DFT results

* Ta3NbW2Ru2 (Pmm2): vdW-DF-cx (remark: doubtful: it includes the strain energy of another functional's geometry) formation energy -0.24 eV/atom
* Ba2AlBiO6 (Fm-3m): PBEsol formation energy -2.31 eV/atom
* Ta4VCN4 (P3m1): rSCAN (remark: doubtful: it includes the strain energy of another functional's geometry) formation energy -1.12 eV/atom
* TaW2MoAs4 (Pmm2): PBEsol formation energy -0.18 eV/atom
* Hf2CrN (R-3m): PBEsol (remark: doubtful: two programs disagree under PBEsol) formation energy -0.66 eV/atom
* VW3 (Fm-3m): HSE06 (remark: doubtful: it includes the strain energy of another functional's geometry) formation energy -0.10 eV/atom
* InGa4P4Sb (R3m): PBEsol formation energy -0.26 eV/atom
* PdIr7Si4 (I-42m): WC formation energy -0.48 eV/atom
* Nb4AlSnC2 (P-6m2): SCAN+rVV10 (remark: doubtful: it includes the strain energy of another functional's geometry) formation energy -0.55 eV/atom
* Ti6PdCd (Pm-3): HSE06 formation energy -0.14 eV/atom
* Cd2HgSeTeS (C2): SevenNet-0+D3(BJ) (machine-learned potential) formation energy -0.40 eV/atom
* Zr2VC3 (P-3m1): mBEEF formation energy -0.73 eV/atom